Calculations on a free-standing 0.71 nm thick (10-10) film of Os (P63/mmc) (6 atomic layers, both faces Os-terminated and cut 0.79 Å above the next layer) with PBEsol + non-self-consistent spin-orbit coupling on rescaled r2SCAN geometries (remark: functionals differ widely on its moments) yield an electronic density of states at the Fermi energy, N(E_F) of 1.33 states/(eV atom).
With r2SCAN+rVV10, we obtain for wurtzite-structure Zn0.67Mg0.33O with 12.5% cation-site occupancy by aluminum and 6.25% charge-compensating metal-site vacancies (zero external stress, random alloy modelled by one Zn23Mg16Al6O48 SQS) an average effective coordination number of Zn of 3.9, an average bond distance of Zn to its bonded neighbors of 1.967 Å, an average effective coordination number of Mg of 4.0, an average bond distance of Mg to its bonded neighbors of 1.960 Å, an average effective coordination number of Al of 3.9 and an average bond distance of Al to its bonded neighbors of 1.780 Å.
Calculations on gaseous Ta(NtBu)(NH2)3 (name: triamido(tert-butylimido)tantalum) with B2GP-PLYP-D3(BJ)//ωB97X-D3(BJ) (remark: not checked against measurements; the ion is at best metastable) yield an AEA of -0.48 eV and a vertical electron detachment energy of the anion of 0.49 eV.
With r2SCAN + T-matrix and Boltzmann transport, we obtain for fluorine on the nitrogen site (FN) in c-BN (defect charge +1, spin moment 1 μ_B, 1×10²⁰ defects per cm³, phonon-electron scattering not included) (remark: this method missed its lab check on dopants that give free carriers; the defect's scattering is probably a little low; leaves out scattering by the defect's spin or reorientation; rough, as an atom is too loosely held to be harmonic) a κ_L (300 K, boundary MFP 20 nm) of 55.9 W m-1 K-1, a κ_L (300 K, boundary MFP 100 nm) of 135 W m-1 K-1 and a κ_L (300 K, boundary MFP 1000 nm) of 241 W m-1 K-1.
Calculations on the reaction SiF4(g) → SiF3* + F* (dissociative adsorption) at the two atoms of one dimer (bare Si and bare Si) on Si(001) 2x1 (rest of the surface covered with H) (2.36 nm² supercell) with transition-state theory on HSE06-D3(BJ)//r2SCAN+rVV10 (remark: r2SCAN+rVV10 missed its lab check on barriers) yield a log10 of the first-order rate constant in s⁻¹ for barrier crossing from the adsorbed state at 800 °C of 10.4.
Calculations on niobium-doped monoclinic ZrO2, S.G. P21/c, cation-site fractions 12.5% Nb and 3.12% compensating vacancies (zero external stress, random alloy modelled by one Zr27Nb4O64 SQS) with r2SCAN+rVV10 yield a monoclinic angle β of 99.1 ° and a volume/cation of 34.58 Å3.
With LAK, we obtain for V (Im-3m) (remark: not checked against measurements) an A_FS (sum of spin-up and spin-down) of 83.7 Å⁻², a ⟨v_F⟩ of 4.79 ×10⁵ m/s and an electronic density of states at the Fermi energy, N(E_F) of 1.59 states/(eV atom).
With CCSD(T)//PBE0-D3(BJ), we obtain for the gas-phase reaction Ir(MeCp)(chd) → Ir(MeCp) + chd (chd: 1,3-cyclohexadiene) (remark: not checked against measurements) a BDE at 298 K of 473.0 kJ/mol.